Computed values

1. gaseous Fe(dmbd)(CO)2, name: dicarbonyl(2,3-dimethylbutadiene)iron: ωB97M-V//ωB97X-D3(BJ) (remark: a ground state's spin is unsure) cation energy change on optimisation from the neutral molecule's geometry -0.85 eV
2. indium zinc oxide (amorphous, 1 In per 1 Zn), O atom (neighbours Zn at 1.98 Å (which has 4 O), Zn at 2.00 Å (4 O), Zn at 2.06 Å (4 O), In at 2.17 Å (5 O); 2.73 Å from the defect) at an O vacancy (charge 0; the missing O was bonded to 3 In; nearest metals In at 1.8 Å, In at 1.9 Å, In at 2.7 Å, Zn at 3.0 Å and Zn at 3.3 Å): LAK ΔSCF on r2SCAN geometries (remark: not checked against measurements; a learned potential made the glass) O 1s core-level shift (CLS) from the mean O binding energy in the pristine film 0.25 eV
3. wurtzite-type GaN with boron substituted on 8.33% of the cation sites, (0001) growth plane, -2% biaxial strain, disorder represented by a single quasi-random Ga44B4N48 supercell: DFT-PBEsol (remark: not checked against measurements) unit-cell dimension a 3.067 angstrom, cell length c 5.153 angstrom
4. gas-phase dissociative electron attachment e⁻ + GeMeI → GeMe + I⁻: CCSD(T)//ωB97X-D3(BJ) (remark: not checked against measurements) thermochemical threshold E_th(0 K) -0.11 eV
5. InP (space group F-43m, No. 216), (111) coherent twin boundary, rotational twin, 3% out-of-plane tensile strain, constant-stress energetics (work against the stress included): PBEsol on r2SCAN geometries (remark: not checked against measurements) fault energy per unit area 7.3 mJ/m²
6. HCHO(ads) on CoAl(110) with Al/Co termination: detailed balance with unit sticking on rev-vdW-DF2 (remark: this method missed its lab check on binding energies) log10 of the rate constant for desorption in s⁻¹ at 200 °C -0.6, log10 of the rate constant for desorption in s⁻¹ at 300 °C 2.6, log10 of the rate constant for desorption in s⁻¹ at 400 °C 4.8
7. amorphous In-Zn oxide (In:Zn = 1:3), O atom (bonded to 1 In and 3 Zn; to 1 In and 4 Zn without the defect; 2.94 Å from the defect) at interstitial H (charge +1; as a hydroxyl; nearest metals Zn at 2.5 Å, In at 2.6 Å, Zn at 2.6 Å, Zn at 2.6 Å and Zn at 2.6 Å): LAK on r2SCAN geometries (remark: such values missed their lab check; a learned potential made the glass) oxygen-17 quadrupolar coupling C_Q 3.65 MHz
8. gas-phase dissociative ionization e⁻ + MePO3H2 → CH3P(O)OH⁺ + OH + 2 e⁻, parent molecule: methylphosphonic acid: CCSD(T)//ωB97X-D3(BJ) (remark: not checked against measurements) thermochemical threshold E_th(0 K) 12.67 eV
9. vertical heterostructure of one GaS monolayer on one polar α-In2Se3-type Ga2S3 monolayer, 1×1 on 1×1 supercell, polar layer strained to match, polarization pointing away from GaS, which sits on the sixfold-coordinated side: rev-vdW-DF2 (remark: not checked against measurements) binding energy between the layers 16.68 meV/Å², interlayer gap Δz between the interfacial atomic planes 3.070 angstrom, electrostatic potential difference (top vacuum minus bottom vacuum) -1.367 V
10. amorphous In-Ga-Zn-O (In:Ga:Zn = 2:2:1), In atom (bonded to 6 O; 2.67 Å from the defect) at interstitial H (charge -1; as a hydroxyl; nearest metals Ga at 2.6 Å, In at 2.6 Å, Ga at 2.6 Å, In at 2.7 Å and Ga at 3.1 Å): LAK on r2SCAN geometries (remark: such values missed their lab check, which had only other elements; a learned potential made the glass; it may ionize in a larger cell; metals trap two of the electrons, and in HSE06 such forms are almost never as stable as charge +1) ¹¹⁵In quadrupolar coupling constant C_Q -150 MHz
11. free pair of neutral sodium and zinc atoms, lowest electronic state found, unrestricted calculation: scalar-relativistic r2SCAN ⟨S**2⟩ at r = 0.15 Å 0.76, ⟨S**2⟩ at r = 0.2 Å 0.76, ⟨S**2⟩ at r = 0.25 Å 3.76, ⟨S**2⟩ at r = 0.3 Å 0.75, ⟨S**2⟩ at r = 0.35 Å 0.75, ⟨S**2⟩ at r = 0.4 Å 0.75
12. 4H-SiC, Co_Si center, 4H polytype, hexagonal silicon site, q = -2, 3 unpaired spins, without phonon-carrier scattering, orientation-averaged: HSE06 (partly with r2SCAN force constants) + T-matrix and Boltzmann transport (remark: the same calculation in r2SCAN missed its lab check on dopants that give free carriers; the defect's scattering is probably a little low; leaves out scattering by the defect's spin or reorientation; from a small supercell, whose images affect the defect strongly) phonon thermal conductivity at 300 K and a defect density of 1 × 10¹⁷ cm⁻³ 470 W/mK, phonon thermal conductivity at 300 K and a defect density of 1 × 10¹⁸ cm⁻³ 456 W/mK, lattice thermal conductivity at 300 K for a defect concentration of 1 × 10¹⁹ cm⁻³ 380 W/mK, 300 K lattice thermal conductivity at a defect density of 1E20 cm-3 224 W/mK, lattice thermal conductivity (LTC) with 1 × 10^21 defects/cm^3 at T = 300 K 102 W/mK